Simulation summary

Crystal; Space group; Functional; Remark; Magnetic moment per atom [Bohr magnetons per atom]
KLiBeCl4; Ama2; PBE; -; 0.00
Li3MnH6; R3; r2SCAN; -; 0.20
Ba3Al2Sn2; Immm; r2SCAN; -; 0.00
YBC4; I4_1/amd; r2SCAN; -; 0.00
EuO(OH) (europium oxyhydroxide); R3m; r2SCAN+rVV10; the magnetic order is undecided; 1.50
Li2NiAl2O5; Cm; r2SCAN; -; 0.20
CsC2N2I3; Pmmn; r2SCAN+rVV10; -; 0.00
AsF5 (arsenic pentafluoride); I4; r2SCAN+rVV10; -; 0.00
CrWI6; R3; r2SCAN+rVV10; -; 0.75
Na3LaMg6As6; R-3; r2SCAN; -; 0.00
Sr2IrH5; P4/nmm; r2SCAN; -; 0.00
ordered Cl2BrO; C2/m; r2SCAN+D4; -; 0.00
NbNi2Be3; R3m; r2SCAN; -; 0.16
Hf4Nb2O13; Ima2; HSE06; -; 0.00
VOF (vanadium(III) oxyfluoride); Pca2_1; r2SCAN; -; 0.67
LiLaIrO5; P-1; r2SCAN; -; 0.00